Computed values

CrNbS4 (P-6m2), -1.2% biaxial strain in the (0001) plane; rVV10 (remark: doubtful); lattice parameter a: 3.202 Å; c: 12.19 Å; mass density: 4.189 g/cc; average nearest-neighbor distance ⟨dNN⟩: 2.407 Å; shortest S–neighbor distance in the first coordination shell: 2.347 Å; d_max from S to its first coordination shell: 2.468 Å
copper disulphide (Pnnm, orthorhombic), +1% uniaxial strain along [100]; DFT (PBE); lattice parameter a: 4.767 Å; lattice parameter b: 5.831 Å; c: 3.621 Å; mass density: 4.213 g/cc; average nearest-neighbor distance ⟨dNN⟩: 2.173 Å; shortest S–neighbor distance in the first coordination shell: 2.036 Å; vs observed: unstrained CuS2 (pyrite type, Pa-3): density 4.24 g/cm³
TaW (Cmmm), -0.75% uniaxial strain along [001]; DFT (PBE); lattice parameter a: 3.249 Å; lattice parameter b: 4.628 Å; c: 4.521 Å; mass density: 17.82 g/cc; average nearest-neighbor distance ⟨dNN⟩: 2.784 Å; shortest Ta–neighbor distance in the first coordination shell: 2.784 Å
PdAu (R-3m), +2.4% biaxial strain in the (0001) plane; DFT (PBEsol); lattice parameter a: 2.885 Å; c: 13.41 Å; mass density: 15.64 g/cc; average nearest-neighbor distance ⟨dNN⟩: 2.787 Å; shortest Pd–neighbor distance in the first coordination shell: 2.787 Å; d_max from Pd to its first coordination shell: 2.885 Å
ZrTaSnSe6 (P3m1, trigonal); r²SCAN+D3(BJ); lattice parameter a: 3.702 Å; c: 18.61 Å; mass density: 6.501 g/cc; average nearest-neighbor distance ⟨dNN⟩: 2.662 Å; shortest Ta–neighbor distance in the first coordination shell: 2.634 Å; d_max from Ta to its first coordination shell: 2.635 Å
ordered Hg0.2Zn0.8Se0.8Te0.2 (Imm2, orthorhombic), -1.2% biaxial strain in the (001) plane; DFT (PBE); lattice parameter a: 4.139 Å; lattice parameter b: 4.139 Å; c: 30.16 Å; mass density: 5.821 g/cc; average nearest-neighbor distance ⟨dNN⟩: 2.529 Å; shortest Te–neighbor distance in the first coordination shell: 2.631 Å
butter of antimony (P6_3, hexagonal); DFT (PBEsol) (remark: doubtful); lattice parameter a: 6.961 Å
ordered InAl0.5Ga0.5O3 (Cm, monoclinic), +0.75% biaxial strain in the (001) plane; DFT (PBEsol); lattice parameter a: 13.03 Å; lattice parameter b: 3.226 Å; c: 5.944 Å; mass density: 5.732 g/cc; average nearest-neighbor distance ⟨dNN⟩: 1.876 Å; shortest O–neighbor distance in the first coordination shell: 1.767 Å